Calculated properties

## a-InGaZnO4 (cooling rate 270 K/ps), Ga atom (bonded to 5 O; 3.43 Å from the defect) at interstitial H (charge -1; as H on metal; nearest metals Ga at 1.7 Å, In at 2.3 Å, Ga at 2.5 Å, Ga at 2.6 Å and Zn at 3.1 Å)
r²SCAN results
remark: such values missed their lab check; a learned potential made the glass; usually not the lowest form at this charge
⁷¹Ga quadrupolar coupling constant C_Q: 22.6 MHz
asymmetry η_Q of the quadrupole coupling tensor: 0.80

## amorphous In-Ga-Zn oxide (In:Ga:Zn = 1:3:2), Ga atom (bonded to 4 O at 1.80 to 1.84 Å), defect-free, quenched sample 1
r²SCAN with semicore states results
remark: such values missed their lab check; a learned potential made the glass
⁷¹Ga quadrupolar coupling constant C_Q: 9.1 MHz

## amorphous GaZnO_x (Ga/Zn = 5/1), Ga atom (bonded to 4 O; 3.04 Å from the defect) at an O vacancy holding one H (charge +1; as H on metal; the missing O was bonded to 3 Ga; nearest metals Ga at 1.7 Å, Ga at 1.8 Å, Ga at 2.2 Å, Ga at 3.5 Å and Ga at 3.5 Å)
r²SCAN results
remark: such values missed their lab check; a learned potential made the glass
⁷¹Ga quadrupolar coupling constant C_Q: 19.9 MHz
asymmetry η_Q of the quadrupole coupling tensor: 0.18

## Ga2O3 in the amorphous state, Ga atom (bonded to 5 O; 3.06 Å from the defect) at interstitial H (charge +1; as a hydroxyl; nearest metals Ga at 2.5 Å, Ga at 2.7 Å, Ga at 2.8 Å, Ga at 2.8 Å and Ga at 2.8 Å)
HSE06 on r²SCAN geometries results
remark: such values missed their lab check; a learned potential made the glass; the sign means little, as η is near 1
⁷¹Ga quadrupolar coupling constant C_Q: 11.1 MHz